{"formula": "a-InGaZnO4 (6.9 OH/nm²)", "case": "reaction C3H9OSi* + H* → C3H10OSi at a full inhibitor layer of (dimethylamino)trimethylsilane (bound by SiMe3(NMe2) + H* → SiC3H9* + C2H7N; 3.4 per nm²), 1.16 nm² periodic slab model", "xc": "transition-state theory on optB88-vdW//r²SCAN+rVV10", "remark": "r2SCAN+rVV10 missed its lab check on layers' densities and losses; one patch of a glass that a learned potential made; the loss may only thin the layer; the saddle may be that of another motion; the slab has a lower form", "log₁₀ of the net reaction rate per surface site (s⁻¹) at 150 °C, side reactions ignored": -12.4, "log₁₀ of the net reaction rate per surface site (s⁻¹) at 250 °C, side reactions ignored": -6.4, "log₁₀ of the net reaction rate per surface site (s⁻¹) at 350 °C, side reactions ignored": -2.4, "log₁₀ of the net reaction rate per surface site (s⁻¹) at 450 °C, side reactions ignored": 0.4}